HSE06 hybrid DFT run on CdI2, Br substituting for I in a sheet, 1 in 24 finished: electron affinity (EA) = 3.57 eV
DFT (PBEsol) run on (100) O4 Si1 Zn2 surface (space group No. 121), 9.4 Å film finished: electron affinity (EA) = 5.31 eV
HSE06 hybrid DFT run on (11-20) Er1 Li1 S2 surface (space group No. 166), 3.9 Å film (remark: doubtful: this k-mesh is coarse for a metal) finished: electron affinity (EA) = 2.14 eV
N12 run on (10-11) Ag2 Sr1 Te2 surface (space group No. 164), 14.2 Å film finished: electron affinity (EA) = 2.99 eV